Task: estimate the MACE-MPA-0 (machine-learned potential) result for a neutral silicon monovacancy (V_Si) (next to 3 Co, 4 Ir and 6 Si) in monoclinic IrCoSi2 (P21, No. 4) (32-atom cell, from the pure elements).
Answer: defect formation energy 1.23 eV